DFT results

Within rVV10, MgCdAt4 in I41/a is found to have a K_0 of 16 GPa.

Y2AlSi3 in Imm2 was studied in PET-OMat-S (machine-learned potential) (remark: without LO-TO splitting), where its highest phonon wavenumber at q = 0 (without LO–TO splitting) equals 458 cm^-1.

MgLaAlPb2 in P3m1 was studied in WC, where its calculated bandgap energy equals 0.00 eV.

Within GGA-PBEsol, LuTi2Al3Ga in Fmm2 is found to have a polycrystalline longitudinal sound velocity of 5.827 km/s, a transverse acoustic velocity v_T in polycrystalline form of 3.453 km/s and a Debye temperature Θ_D from the average sound velocity of 439.9 K.

RbSrCO3F in P-6m2 was studied in GGA-PBEsol, where its Voigt–Reuss–Hill shear modulus equals 24.12 GPa, its Hill-averaged Young's modulus equals 62.08 GPa, its C11 equals 88.65 GPa, its C12 equals 34.02 GPa and its C13 equals 22.86 GPa.

SnPbS2 in Pm was studied in r2SCAN+rVV10, where its average of the 3 shortest interatomic distances from the Pb site equals 2.865 angstrom.

CaRh2B2 in Fddd was studied in AM05 (remark: doubtful: it includes the strain energy of another functional's geometry), where its formation energy equals -0.58 eV atom⁻¹.

Within PET-OMAD-S (machine-learned potential), Y6Al2O in Fm-3m (remark: without LO-TO splitting) is found to have a highest phonon wavenumber at q = 0 (without LO–TO splitting) of 376 cm^-1.

BaIrGe3 in Fmm2 was studied in GGA-PBEsol, where its N(E) within ~0.4 eV of E_F equals 0.396 states/eV per atom.

Zn4As2IBr in I-4 (-1.6% biaxial strain in the (100) plane) was studied in r²SCAN, where its ΔE vs. the undeformed cell equals 2.221 meV/atom and its mean in-plane normal stress in the tension-positive convention equals -0.865 GPa.

Within r²SCAN, Be3Cd5S8 in R3m (remark: without LO-TO splitting) is found to have a highest phonon wavenumber at q = 0 (without LO–TO splitting) of 640 cm^-1.

Within SevenNet-l3i5 (machine-learned potential), KB2SbO6 in R-3 is found to have a formation energy of -2.05 eV atom⁻¹.

KCoO2 in P4/nmm was studied in B3LYP (remark: not the ground state; without LO-TO splitting), where its highest phonon wavenumber at q = 0 (without LO–TO splitting) equals 783 cm^-1.

RuNiCuAl2 in I4mm was studied in OFR2 (remark: doubtful: it includes the strain energy of another functional's geometry), where its formation energy equals -0.48 eV atom⁻¹.

Within HSE, YAl3O6 in R-3 is found to have a calculated bandgap energy of 6.86 eV.

NbZr5C6 in P-3m1 was studied in r2SCAN+SOC, where its N(E) within ~0.4 eV of E_F equals 0.205 states/eV per atom.